Calculated properties

Compound, Space group, System, Method, Result
monoclinic In2Ag2Au7, #12, "(110)-oriented surface, 18.6 Å film", DFT-r2SCAN, average nearest-neighbor distance 2.774 Å; film thickness (nucleus to nucleus) 17.28 Å; shortest interatomic distance 2.703 Å
tetragonal NbLaPO, #129, "(100)-oriented surface, 6.0 Å film", DFT-r2SCAN, average nearest-neighbor distance 2.383 Å; film thickness (nucleus to nucleus) 4.058 Å; shortest interatomic distance 2.256 Å
tetragonal PtRh4, #87, "(100)-oriented surface, 9.0 Å film", DFT-r2SCAN, average nearest-neighbor distance 2.619 Å; film thickness (nucleus to nucleus) 8.105 Å; shortest interatomic distance 2.559 Å
monoclinic CoSc4Sb, #15, "(110)-oriented surface, 12.8 Å film", DFT-r2SCAN, average nearest-neighbor distance 2.643 Å; film thickness (nucleus to nucleus) 11.46 Å; shortest interatomic distance 2.441 Å
monoclinic Ti3Ca2O8, #12, "(110)-oriented surface, 15.7 Å film", DFT-HSE06, average nearest-neighbor distance 1.936 Å; film thickness (nucleus to nucleus) 14.46 Å; shortest interatomic distance 1.704 Å
tetragonal LiRbSe, #129, "(100)-oriented surface, 20.5 Å film", DFT-PBEsol, average nearest-neighbor distance 2.846 Å; film thickness (nucleus to nucleus) 18.57 Å; shortest interatomic distance 2.496 Å
chalcopyrite CGSe, #122, "(110)-oriented surface, 4.0 Å film", DFT-r2SCAN, average nearest-neighbor distance 2.341 Å; film thickness (nucleus to nucleus) 2.842 Å; shortest interatomic distance 2.325 Å
IrRuSc2, -, "(110)-oriented film, about 9 Å thick, with Pt for the outermost Ir", DFT-PBEsol, average nearest-neighbor distance 2.703 Å; z_max − z_min of the atomic positions 6.803 Å; nearest-neighbour distance from a substitution site to the rest of the slab 2.679 Å